With r²SCAN+U, we obtain for Cu4Al7GeO16 (space group P2/m) (remark: the magnetic order is undecided) a net magnetic moment of 0.00 μB per atom.

With DFT (r2SCAN), we obtain for Ge2SiO6 (space group Ibam) a depth of the self-trapped hole's level of 2.20 eV and a hole self-trapping energy of 0.782 eV.

Calculations on the (001) surface of Ba<sub>4</sub>CaMnSi<sub>8</sub>B<sub>4</sub>O<sub>28</sub> (space group Fmm2, no. 42) with DFT (r2SCAN) (remark: may be polar) yield a surface energy of 1.21 J/m².

With DFT (r2SCAN), we obtain for the (11-20) surface of ZnGa<sub>4</sub>P<sub>4</sub>S (space group R3m, no. 160) an ionization potential of 5.60 eV.

Calculations on Bi2ZnB2O7 (bismuth zinc oxyborate) (space group Pba2, #32) with DFT (r2SCAN) yield a shear modulus of 49 GPa and a Young's modulus of 127 GPa.

With DFT (r2SCAN), we obtain for HfPt<sub>12</sub>Sn<sub>3</sub> (space group P4/mmm, no. 123) a density of 18.36 g/cm³, an energy above competing phases of 0 meV/atom, a cohesive energy of 5.86 eV/atom and a states at Fermi level of 0.26 per eV per atom.

Calculations on interstitial H in Sc3InN2 (space group P63/mmc) with DFT (r2SCAN) yield a binding energy of one added H atom of 0.15 eV, a volume that one added H atom takes up of 2.3 Å³ and a change of the cell's net moment with one H atom added of 0.00 μB.

With RPBE, we obtain for the (112) surface of YCoIn<sub>5</sub> (space group P4/mmm, no. 123) an adsorption energy of H by RPBE of -0.33 eV, an adsorption energy of OH by RPBE of -0.97 eV and an adsorption energy of H less that of OH by RPBE of 0.64 eV.